DFT results

Crystal	System	Functional	Remark	⁶⁷Zn quadrupolar coupling constant C_Q [MHz]
amorphous InGaZnO₄ quenched at 270 K/ps	Zn atom (bonded to 4 O; 2.54 Å from the defect) at interstitial H (charge -1; as H on metal; nearest metals Ga at 1.5 Å, Zn at 2.5 Å, In at 2.6 Å, Zn at 2.9 Å and In at 3.3 Å)	HSE06 on r²SCAN geometries	such values missed their lab check; a learned potential made the glass; usually not the lowest form at this charge	21.1